DFT results

## lone cobalt adatom on a pseudomorphic Zn monolayer film on Cu(100)
r2SCAN+rVV10 results
remark: not checked against measurements; the search for paths was incomplete; the adatom is metastable, as it's lower once it enters or rearranges the surface; the adatom is partly embedded, or the surface buckles under it; the added element's arrangement is assumed
minimum activation energy for surface diffusion by hopping: 0.463 eV

## the reaction Ru(PhEt)(chd)* → Ru(cyclo[C(CHCH3)CHCHCHCHCH])(chd)* + H* on Ru(10-11), PhEt: ethylbenzene, chd: 1,3-cyclohexadiene
r2SCAN+rVV10//rev-vdW-DF2 results
remark: the same calculation in rev-vdW-DF2 missed its lab check; an adsorbed state has a lower form, perhaps behind a barrier
activation energy from the adsorbed reactant: 0.34 eV

## beta-Si3N4 [P63/m], Tc on Si's site, charge +1, spin 1, about Cs symmetry, nucleus: Si with 4 N at 1.71 to 1.75 Å, 2.95 Å from the atom with the most spin
PBEsol on HSE06 geometries results
remark: the isotropic part lacks core polarization
isotropic hyperfine constant a(²⁹Si): -18.3 MHz
anisotropic ²⁹Si hyperfine constant b (A∥ = a + 2b): -1.34 MHz

## amorphous multicomponent oxide with In, Ga and Zn cations in a mole ratio of 3:1:1, O atom (bonded to 2 In and 1 Zn at 1.93 to 2.09 Å), defect-free, quenched sample 8
LAK on r2SCAN geometries results
remark: such values missed their lab check; a learned potential made the glass
¹⁷O quadrupole coupling C_Q (eQV_zz/h): 3.65 MHz

## PbTiO$_{3}$ (perovskite), (111) film at 0% biaxial strain, space group Cm, pseudocubic axes a ≤ b ≤ c
DFT-LDA results
remark: the same calculation in PBEsol on the r2SCAN+rVV10 structure missed its lab check
high-frequency dielectric constant along a: 7.77
high-frequency dielectric constant along b: 7.77
optical dielectric constant along the c axis: 7.37

## HfC [Fm$\bar{3}$m], Sn diffusing by the vacancy mechanism, on C's site, paired with a vacancy of C, rich limits set by the pure elements or spontaneous vacancies, ignoring other compounds
RPBE on r2SCAN geometries results
remark: the same calculation in r2SCAN missed its lab check; diffusion in real samples may be far faster
activation energy of diffusion with equilibrium vacancies, Hf-rich: 3.14 eV
activation energy of diffusion with equilibrium vacancies, C-rich: 4.26 eV

## C on Ga's site with added H near the interface of Al2O3 on GaN(0001), 1.3 Å into the GaN from interface 1, the Ga face, (0001), of GaN against Al2O3
HISS results
remark: one site in one model; not checked against measurements
dissociation energy for release of a free H atom, defect charge q = 0 in both initial and final states: 4.09 eV
dissociation energy for release of a free H atom, defect charge q = -1 in both initial and final states: 4.22 eV

## yttrium interstitial in amorphous W$_{2}$C, relaxed from the largest voids, mean over sites
RPBE on r2SCAN geometries results
remark: the same calculation in r2SCAN missed its lab check; a learned potential made the glass; other atoms move most in some hops; single hops understate the barrier to diffusion
lowest single-hop migration barrier: 3.02 eV
E$_{sol}$(TS) of the lowest-barrier hop, ref. bulk Y: 3.40 eV

## amorphous GeS2, one N2 molecule, at one cell's lowest site, centred 3.78 Å from the nearest atom of the undisturbed glass, closest contact N to S 3.28 Å
PBE0-D3(BJ) on r2SCAN+rVV10 geometries results
remark: not checked against measurements; a learned potential made the glass
energy of solution from the gas phase (negative if energetically favourable): -0.30 eV

## CoSi$_{2}$ [Fm$\bar{3}$m], freestanding (100) thin film (t = 1.24 nm), 9 atomic layers, both faces Si-terminated, with 7.1 O atoms/nm² adsorbed in an ordered layer on the top face, 300 K, current along [001]
PBEsol on rescaled r2SCAN geometries results
remark: not checked against measurements
ballistic Landauer conductance per unit width at μ − E$_{F}$ = -0.2 eV: 10.1 G₀/nm
ballistic Landauer conductance per unit width at μ − E$_{F}$ = -0.1 eV: 9.66 G₀/nm
ballistic Landauer conductance per unit width at μ − E$_{F}$ = +0.1 eV: 9.18 G₀/nm
ballistic Landauer conductance per unit width at μ − E$_{F}$ = +0.2 eV: 8.35 G₀/nm

## SnF$_{4}$(001) slab, ligand transfer F* + BCl3 → Cl* + BFCl2, which hands Cl to a top Sn atom (originally bonded to 6 F; already with 1 Cl in place of as many F), 1.65 nm² cell
rev-vdW-DF2//r2SCAN+rVV10 results
remark: not checked against measurements; the product has a lower form
E$_{rxn}$, isolated reactants to isolated products: 0.59 eV
desorption energy (E$_{des}$) of the gas-phase product: 0.43 eV

## amorphous oxide of In and Zn in the atomic ratio 1:3, O atom (bonded to 1 In and 3 Zn; 2.36 Å from the defect) at interstitial H (charge -1; as H on metal; nearest metals Zn at 1.6 Å, Zn at 1.9 Å, In at 2.2 Å, Zn at 3.0 Å and Zn at 3.1 Å)
r2SCAN meta-GGA results
remark: such values missed their lab check; a learned potential made the glass; usually not the lowest form at this charge
¹⁷O quadrupole coupling C_Q (eQV_zz/h): 2.58 MHz
quadrupolar asymmetry parameter η$_{Q}$: 0.09

## 4H-SiC, point defect Hg$_{\mathrm{Si}}$, 4H polytype, charge +1, spin 3/2, on the hexagonal site of Si, about C3v symmetry, nucleus: C with 3 Si at 1.86 Å and 1 Hg at 2.19 Å, with the most spin, mean of 4 alike
PBEsol on HSE06 geometries results
carbon-13 contact hyperfine coupling: 7.27 MHz
dipolar part of the ¹³C hyperfine interaction, (A∥ − A$_{iso}$)/2: 8.94 MHz
site spin magnetisation (Voronoi-cell integration): 0.344 electrons

## amorphous In-Zn oxide (In:Zn = 2:1), O atom (bonded to 4 In; 2.90 Å from the defect) at an O vacancy holding one H (charge +1; as H on metal; the missing O was bonded to 3 In; nearest metals In at 2.0 Å, In at 2.3 Å, In at 3.4 Å, In at 3.6 Å and In at 3.8 Å)
r2SCAN meta-GGA results
remark: such values missed their lab check; a learned potential made the glass
¹⁷O quadrupole coupling C_Q (eQV_zz/h): 2.95 MHz
quadrupolar asymmetry parameter η$_{Q}$: 0.68

## protonolysis of Si(CH$_{3}$)$_{2}$(N(CH$_{3}$)$_{2}$)(NH$_{2}$) by NH$_{3}$ in the gas phase, yielding Si(CH$_{3}$)(N(CH$_{3}$)$_{2}$)(NH$_{2}$)$_{2}$ and CH$_{4}$
transition-state theory with Eckart tunneling on PBE0-D3(BJ)//ωB97X-D3(BJ) results
remark: the same calculation in ωB97M-V missed its lab check on rates
log10 of the bimolecular rate constant in cm³/(molecule·s) at 100 °C (high-pressure limit): -40.7
log10 of the bimolecular rate constant in cm³/(molecule·s) at 200 °C (high-pressure limit): -35.2
log10 of the bimolecular rate constant in cm³/(molecule·s) at 300 °C (high-pressure limit): -31.5
log10 of the bimolecular rate constant in cm³/(molecule·s) at 400 °C (high-pressure limit): -28.9

## OH-terminated amorphous SiO$_{2}$ (4.1 OH nm⁻²), etch step (*O)3SiF + Cl2(g) → (*O)2SiClF + *OCl (Cl2 breaking the Si-O back bond), at the Si that starts bonded to F at 1.59, O at 1.60, O at 1.63 and O at 1.63 Å, whose 1.63 Å bond breaks, 1.45 nm² cell
r2SCAN+rVV10 results
remark: one patch of a glass that a learned potential made; one site of one small amorphous model; the reference surface relaxed to a lower form; the surface is metastable, as it has a lower form; charges from the smooth valence density
total QTAIM charge of the gas-derived atoms with the reaction products adsorbed: -0.52 e

## MoI$_{4}$ adsorbed on C$_{2}$H$_{5}$-precovered Mo(110) with 3.6 C$_{2}$H$_{5}$ per nm², 1.12 nm² cell
rev-vdW-DF2 results
remark: this method missed its lab check on clean surfaces; an adsorbed state may be short-lived; it may split as it lands
adsorption energy ΔE$_{ads}$ (exothermic negative): -5.27 eV

## Ta replacing Ti at the (113) twin boundary in C54-phase TiSi$_{2}$, substituting for Ti 2.0 Å from the boundary plane, one solute atom per 0.72 nm², with a the shortest axis and c the longest
r2SCAN meta-GGA results
remark: not checked against measurements
segregation energy relative to a substitutional site in bulk TiSi$_{2}$ (negative = favorable segregation): 0.27 eV

## gas-phase reaction of RhCl3 with CH4 giving the oxidative-addition product RhH(CH3)Cl3
PW6B95-D3(BJ)//ωB97X-D3(BJ) results
remark: the same calculation in ωB97M-V missed its lab check on transition metals' reaction enthalpies; a ground state's spin is unsure; a species has a lower, rearranged form; a species is a high-lying triplet, not what would really form
heat of reaction ΔH at 298 K: 100.1 kJ/mol

## amorphous oxide of Ga and Zn in the atomic ratio 5:1, O atom (bonded to 2 Ga and 1 Zn at 1.84 to 2.10 Å), defect-free, quenched sample 7
LAK on r2SCAN geometries results
remark: such values missed their lab check; a learned potential made the glass
¹⁷O quadrupole coupling C_Q (eQV_zz/h): 4.55 MHz

## amorphous multicomponent oxide with In, Ga and Zn cations in a mole ratio of 5:1:6, In atom (bonded to 6 O; to 5 O without the defect; 2.88 Å from the defect) at interstitial H (charge -1; as a hydroxyl; nearest metals Zn at 2.2 Å, Zn at 2.4 Å, In at 2.5 Å, Zn at 2.7 Å and In at 2.7 Å)
HSE06 on r2SCAN geometries results
remark: such values missed their lab check, which had only other elements; a learned potential made the glass; it may ionize in a larger cell; metals trap two of the electrons, and in HSE06 such forms are almost never as stable as charge +1; the sign means little, as η is near 1
¹¹⁵In quadrupole coupling C_Q (eQV_zz/h): 231 MHz

## clean (110) surface of tungsten, O atom (in C5H7CuO2; bonded to C and Cu) of the adsorbed product of the step Cu(acac)2 → Cu(acac)* + acac*, coverage 0.88 per nm²
PBEsol ΔSCF on r2SCAN+rVV10 geometries results
remark: its lab check passed, but had no case like this; the product may have lower forms
binding energy of the O 1s photoemission line (zero at the Fermi level, calibrated using one measured line): 531.37 eV

## w-Al$_{0.67}$Sc$_{0.33}$N(0001) capacitor (Pt(111) electrodes, shorted, V = 0), 8 cation planes thick, ordered alloy with zigzag chains of the rarer cation, fcc Pt strained to fit the film, abrupt single-domain model, polarized from bottom to top, with one added H atom in the layer of cation plane 7 from the bottom, one per 55 Å², neutral cell, planes counted from the interface that the polarization points away from
r2SCAN+rVV10 results
remark: not checked against measurements
average cation charge from Bader analysis in cation layer 7: 2.23 e
average cation charge from Bader analysis in cation layer 8: 2.18 e

## AlN (P63mc) with O on 2.78% of the N sites (1.3×10²¹ cm⁻³), periodic array of neutral dopants, at the undoped r2SCAN lattice, no spin-orbit coupling
LAK on r2SCAN geometries results
remark: the same calculation in HSE06 missed its lab check
calculated band gap change of the undoped host at the same electron concentration in a jellium background: -0.042 eV

## clean Ge(100)-p(2×2) with buckled dimers, W atom (bonded to 6 F, and to Ge of the surface) of intact adsorbed WF6, coverage 0.78 per nm²
HSE06 ΔSCF on r2SCAN+rVV10 geometries results
remark: its lab check passed, but had no case like this; partly dissociated, with a bond stretched by over 18%; its calibration, in a metal, may not carry over; less sure, as electrons probably drifted into a level that the hole pulls down; less sure for a transition metal in a compound
binding energy E$_{b}$ of the tungsten 4f7/2 level with respect to the vacuum level of the surface without adsorbates (calibrated to one measured line): 40.71 eV

## reaction PtCl2(CO)2* → PtCl2(CO)* + CO* on Si-terminated PtSi(011) (axes b < a < c) precovered with 17.7 Pt per nm², 1.58 nm² cell
harmonic transition-state theory on rev-vdW-DF2 results
remark: this method missed its lab check on clean surfaces' barriers; the surface itself rearranges; an adsorbed state may be short-lived; may be too fast, as any rise to the separated fragments isn't counted
decadic logarithm of the forward rate coefficient in s⁻¹ at 200 °C: 12.6
decadic logarithm of the forward rate coefficient in s⁻¹ at 300 °C: 12.6
decadic logarithm of the forward rate coefficient in s⁻¹ at 400 °C: 12.7

## S-on-O substitution near the interface between an amorphous HfO$_{2}$ overlayer and a MoS$_{2}$ monolayer, 5.5 Å into the amorphous HfO2 from interface 2, at a site bonded to 3 Hf
HSE06+D3(BJ) results
remark: one site in one model; this method missed its lab check
A$_{iso}$(33S) of the atom with the highest spin population, q = +1: 41.0 MHz

## aqueous cleavage of the Si-Si bond of Si(NH$_{2}$)$_{3}$-SiH$_{3}$ (a cluster model of silicon-rich nitride) by HF$_{2}$⁻, 3 further explicit waters, etchant at 1 mol/L, associative path
r2SCAN-D4/SMD//B3LYP-D4 results
remark: this method missed its lab check
INT3 free energy at 25 °C referenced to infinitely separated reactants (after bond scission, with a new group on the reaction center): -41.2 kJ/mol
ΔG(TS4) vs. separated reactants (H transfer, 25 °C): -24.6 kJ/mol
Gibbs free energy of the product complex relative to the separated reactants at 25 °C: -128.3 kJ/mol

## a-Al$_{2}$O$_{3}$ between two Mo(110) contacts (6.2 extra O/nm²), O atom (bonded to 2 Al at 1.72 to 1.86 Å and 1 La at 2.29 Å; bonded to the added La; 3.5 Å into the amorphous Al2O3 from the electrode's outer plane) at La on Al's site (2.4 Å into the amorphous Al2O3 from the electrode's outer plane) in a stack
PBEsol ΔSCF on r2SCAN geometries results
remark: atoms' shifts narrowly missed their lab check; one small model of the interface; the stack has a lower, rebuilt form
O 1s chemical shift relative to the same atom in the absence of the defect: -0.59 eV
contribution of initial-state effects to the oxygen 1s XPS shift compared with the same atom without the defect: -0.36 eV
final-state contribution to the O 1s core-level shift relative to the same atom without the defect: -0.23 eV

## IrSi [Pnma], dissolved Na, rich limits set by the pure elements or spontaneous vacancies, ignoring other compounds
RPBE on r2SCAN geometries results
remark: the same calculation in r2SCAN missed its lab check; may not be converged with the cell's size; this route is in doubt
equilibrium activation energy Q for diffusion via Si vacancies in the Ir-rich limit, measured from its lowest-energy site: 2.63 eV
activation energy for Si-vacancy-mediated diffusion at equilibrium under Si-rich conditions, referenced to the most stable site: 6.52 eV

## Si$_{3}$Ge (P-4m2) doped with 3.8×10²⁰ cm⁻³ phosphorus (1.04% of the Si sites), ordered alloy, periodic array of neutral dopants, site beside 4 Si, at the undoped r2SCAN lattice, a competing form, moved to the site beside 2 Si and 2 Ge, site symmetry mm2
r2SCAN meta-GGA results
remark: not checked against measurements
total-energy difference from the preferred dopant configuration with site point group -42m: 0.01 eV
⟨d$_{NN}$⟩ around P: 2.383 Å
shortest P nearest-neighbor distance: 2.346 Å
longest P nearest-neighbor bond length: 2.421 Å
displacement of the P atom from its ideal lattice site: 0.01 Å

## diamond (C), point defect Au$_{\mathrm{C}}$, charge 0, spin 3/2, about Td symmetry, nucleus: Au with 4 C at 1.91 Å, part of the defect and with the most spin
PBEsol on HSE06 geometries results
remark: transition-metal guests' couplings missed their lab check; the orbital term is left out, and may be large
¹⁹⁷Au isotropic hyperfine coupling constant: -41.7 MHz
axial hyperfine constant b of the ¹⁹⁷Au nucleus (where A∥ = a + 2b): 0.00 MHz